First-principles data

r²SCAN gives K2SrTa2O7 [I4/mmm] (at 9 GPa) a volume change of -6.602 %.
r²SCAN predicts that tetragonal Co2NiAl [No. 123] (at 6 GPa) has a volume change of -2.933 %.
HSE gives tetragonal AgTlI2 [No. 140] (at 2 GPa) a volume change of -8.769 %.
rev-vdW-DF2 gives rhombohedral MoS2 (at 1 GPa) a volume change of -2.210 %.
r²SCAN predicts that rhombohedral VMo2CrO6 [No. 146] (at 2 GPa) has a volume change of -0.735 %.
r²SCAN+D3(BJ) predicts that rhombohedral As4Se3 [No. 166] (at 4.5 GPa) has a volume change of -9.127 %.
r²SCAN+rVV10 predicts that hexagonal BN [No. 187] (at 4.5 GPa) has a volume change of -7.621 %.
HSE predicts that tetragonal Cu2ZnBr4 [No. 111] (at 3 GPa) has a volume change of -9.522 %.
r²SCAN+D3(BJ) gives rhombohedral CB4Cl6O [No. 160] (at 1.5 GPa) a volume change of -10.01 %.
r²SCAN predicts that rhombohedral Ir4Cu3 [No. 146] (at 5 GPa) has a volume change of -1.764 %.
r²SCAN predicts that tetragonal Re3Si4 [No. 139] (at 16 GPa) has a volume change of -5.074 %.
r²SCAN gives CuAu-ordered GaAlN2 (at 10 GPa) a volume change of -4.381 %.